Simulation summary

Calculations on Sn2Co2Cu3Ag (Amm2) with MACE-MPA-0 (machine-learned potential) yield a formation energy per atom of 0.12 eV atom⁻¹.

Calculations on Al3ScLa2O9 (Cmmm) with DFT-PBEsol (remark: doubtful: it includes the strain energy of another functional's geometry) yield a formation energy per atom of -3.21 eV atom⁻¹.

Calculations on Cs3Sb (P63/mmc) with CHGNet 0.3.0 (machine-learned potential) yield a volume per atom of 56.5 Å3/atom.

Calculations on Cd6TeS3Se2 (Cm) (ε_biax = +1% in the (001) plane, all other strains zero) with DFT-r2SCAN yield a CBM effective mass of 0.12 m_0.

With PET-OMAD-S (machine-learned potential), we obtain for Ga2ScYN4 (P4/mmm) (remark: without LO-TO splitting) a maximum zone-center phonon frequency (no LO-TO splitting) of 669 cm-1.

With GFN1-xTB (tight binding), we obtain for Al4SbAs3 (P-43m) ([001] axis strained uniaxially by -1.5%) a ΔE vs. the undeformed cell of 0.652 meV atom⁻¹ and a uniaxial stress (tension positive) of -0.597 GPa.

Calculations on Hf2SrCaO6 (Pmm2) with r2SCAN+rVV10 (remark: doubtful) yield a directionally averaged hole effective mass (harmonic mean) of 1.887 m_0.

Calculations on PbNbAsO6 (P312) with MACE-MPA-0 (machine-learned potential) yield a bulk modulus K of 94 GPa.

Calculations on CsIF2 (R-3m) with DFT-r2SCAN (remark: doubtful: it includes the strain energy of another functional's geometry) yield a formation energy per atom of -2.03 eV atom⁻¹.

With DFT-PBE, we obtain for CoPd2Au2Cu (Pm) (+2% biaxial strain in the (001) plane) a unit-cell parameter a of 5.016 Å, a unit-cell parameter b of 2.851 Å, a c-axis lattice parameter of 6.509 Å, a crystallographic density Dx of 13.01 g/cm^3, an average nearest-neighbour interatomic distance of 2.619 Å and a minimum first-shell coordination distance d_min of Pd of 2.563 Å.

Calculations on GaAl3P4 (P-43m) with PET-OMat-S (machine-learned potential) yield a volume per atom of 20.9 Å3/atom.

With DFT (LDA), we obtain for Al2Ge2O5 (P-3m1) (on the lattice of Sc2Ge2O5) a theoretical band gap Eg of 0.72 eV.

With GFN1-xTB (tight binding), we obtain for Ga7P4As2Sb (Cm) a bulk modulus K of 63 GPa.

Calculations on Ti2CaSrO6 (I-42m) with rigid-ion Morse (force field) yield a volume per atom of 11.7 Å3/atom.

Calculations on FeHgF5 (C2/c) with PBE+U yield a volume per atom of 15.7 Å3/atom.

Calculations on HgBa (Pm-3m) (+1% equibiaxial strain in (001)) with PBE+D4 yield a density of electronic states g(E) within roughly 0.2 eV on either side of the Fermi level of 0.704 states/eV per atom, an average vF of 6.603 10⁵ m/s, a ΔE vs. the undeformed cell of 1.254 meV atom⁻¹ and a mean in-plane stress σ∥ (positive = tensile) of 0.505 GPa.

With GFN1-xTB (tight binding), we obtain for Ge2Si (C2/m) (+1% equibiaxial strain in (001)) (remark: without LO-TO splitting) a maximum zone-center phonon frequency (no LO-TO splitting) of 370 cm-1.

Calculations on a two-dimensional crystal of CdSeMoO6 (+0.5% in-plane biaxial strain) with CHGNet 0.3.0 (machine-learned potential) yield a ΔE vs. the undeformed cell of 0.234 meV atom⁻¹ and a mean in-plane stress (σxx + σyy)/2 (negative in compression) of 0.489 N/m.

With DFT-PBE, we obtain for HfTiPb2O6 (Pmm2) a volume per atom of 14.1 Å3/atom.

With DFT-r2SCAN, we obtain for Pd2SrP2 (I4/mmm) a density of electronic states g(E) within roughly 0.2 eV on either side of the Fermi level of 0.361 states/eV per atom.

With DFT (LDA), we obtain for Ge2PbC3 (P3m1) ([0001] axis strained uniaxially by -0.75%) a volume per atom of 13.5 Å3/atom.

Calculations on Co4GeSi (P-6m2) with optB86b-vdW (remark: doubtful: it includes the strain energy of another functional's geometry) yield a formation energy per atom of -0.24 eV atom⁻¹.

With DFT-PBEsol, we obtain for Al2BiLaO6 (P42/mcm) a formation energy per atom of -2.82 eV atom⁻¹.

With EAM (force field), we obtain for ZrMg7 (Fm-3m) a volume per atom of 21.9 Å3/atom.